Q: What does LAK give for Y$_{3}$Sc$_{4}$N$_{7}$ [C2/m] (C2/m atomic arrangement with 43% mixed pairs) (remark: doubtful: it includes the strain energy of another functional's geometry)?
A: The energy of formation is -1.96 eV/atom.

Task: estimate the AM05 result for PdAu$_{6}$CoIn$_{2}$ [P3m1] (remark: not the ground state; doubtful: it includes the strain energy of another functional's geometry).
Answer: energy of formation 0.15 eV/atom

Task: estimate the PET-MAD-S 1.6 (machine-learned potential) result for NbMoSSe$_{3}$ [P3m1] (remark: doubtful: it includes the strain energy of another functional's geometry).
Answer: energy of formation -0.89 eV/atom

Q: What does DFT-LDA give for In2Sb2SeTe5 [Cm] (remark: doubtful: it includes the strain energy of another functional's geometry)?
A: The energy of formation is -0.16 eV/atom.

Q: What does GGA-PBEsol give for SnSi$_{5}$Ge$_{6}$ [Pmm2]?
A: The energy of formation is 0.04 eV/atom.

Task: estimate the PET-OMat-S (machine-learned potential) result for CoCuSn$_{2}$ [Pmn2$_{1}$].
Answer: energy of formation 0.02 eV/atom

Q: What does GGA-PBE give for ZrW$_{3}$C$_{2}$ [P6$_{3}$/mmc] (remark: doubtful: it includes the strain energy of another functional's geometry)?
A: The energy of formation is 0.12 eV/atom.

Task: estimate the PBE+D3(BJ) result for W$_{4}$SSe$_{7}$ [Pm].
Answer: energy of formation -0.61 eV/atom

Q: What does r2SCAN meta-GGA give for In$_{6}$Se [R$\bar{3}$m]?
A: The energy of formation is -0.08 eV/atom.

Task: estimate the WC result for BiSb [P4/mmm] (started as Pm) (remark: doubtful: it includes the strain energy of another functional's geometry).
Answer: energy of formation 0.05 eV/atom

Task: estimate the LAK result for YAs$_{3}$O$_{8}$ [Cm] (remark: doubtful: it includes the strain energy of another functional's geometry).
Answer: energy of formation -1.71 eV/atom

Task: estimate the DFT-LDA result for GeSnO$_{4}$ [Cmmm].
Answer: energy of formation -1.88 eV/atom

Q: What does GGA-PBEsol give for Ir2NiCuAl8 [C222]?
A: The energy of formation is -0.50 eV/atom.

Task: estimate the MACE-MPA-0 (machine-learned potential) result for AlB$_{2}$As$_{3}$ [Amm2] (remark: doubtful: it includes the strain energy of another functional's geometry).
Answer: energy of formation 0.40 eV/atom

Q: What does GGA-PBE give for Mn3Cu7Sb3 [P63/m]?
A: The energy of formation is 0.11 eV/atom.

Q: What does GGA-PBEsol give for Rb4TiPtF12 [P-3m1]?
A: The energy of formation is -2.71 eV/atom.

Q: What does GGA-PBE give for W$_{2}$Mo$_{2}$GeSi$_{7}$ [P4mm]?
A: The energy of formation is -0.35 eV/atom.

Task: estimate the r2SCAN meta-GGA result for Ru6CoNiSi4 [Pm] (remark: doubtful: it includes the strain energy of another functional's geometry).
Answer: energy of formation -0.36 eV/atom

Task: estimate the rev-vdW-DF2 result for SnGeO$_{2}$ [Cmc2$_{1}$].
Answer: energy of formation -1.26 eV/atom

Task: estimate the GGA-PBE result for LiPtIn$_{2}$ [Fm$\bar{3}$m].
Answer: energy of formation -0.50 eV/atom

Q: What does PET-OMat-S (machine-learned potential) give for Mo2SeTe3 [P3m1] (remark: doubtful: it includes the strain energy of another functional's geometry)?
A: The energy of formation is -0.35 eV/atom.

Q: What does DFT-LDA give for Ge$_{8}$S$_{3}$Se$_{5}$ [P2/m]?
A: The energy of formation is -0.30 eV/atom.

Task: estimate the r2SCAN meta-GGA result for AgBiO$_{2}$ [P4mm] (remark: doubtful: it includes the strain energy of another functional's geometry).
Answer: energy of formation -0.69 eV/atom

Task: estimate the LAK result for La$_{2}$YAl$_{3}$O$_{9}$ [P4/mmm] (remark: doubtful: it includes the strain energy of another functional's geometry).
Answer: energy of formation -3.62 eV/atom

Task: estimate the GGA-PBE result for Hf9Co2As4 [P4/mbm].
Answer: energy of formation -0.73 eV/atom

Q: What does GGA-PBEsol give for SnGe$_{3}$O$_{4}$ [Cmmm] (remark: doubtful: it includes the strain energy of another functional's geometry)?
A: The energy of formation is -0.73 eV/atom.

Task: estimate the DFT-LDA result for Si$_{2}$C$_{3}$ [R3m].
Answer: energy of formation 0.42 eV/atom

Task: estimate the DFT-LDA result for Sn$_{3}$Zn$_{2}$O$_{5}$ [R$\bar{3}$m] (remark: doubtful: it includes the strain energy of another functional's geometry).
Answer: energy of formation -1.24 eV/atom

Task: estimate the GGA-PBEsol result for In$_{5}$Al$_{2}$NAs$_{6}$ [Imm2].
Answer: energy of formation -0.16 eV/atom

Task: estimate the r2SCAN meta-GGA result for AlGa$_{3}$Sb$_{3}$As [Cm].
Answer: energy of formation -0.28 eV/atom

Task: estimate the GGA-PBEsol result for YAl$_{3}$O$_{6}$ [R$\bar{3}$].
Answer: energy of formation -3.25 eV/atom

Experimentally, Nb2O5 (phase not stated) has a formation enthalpy of -1898.7 kJ/mol.
Q: What does GGA-PBEsol give for niobia [Pmm2]?
A: The energy of formation is -2.72 eV/atom.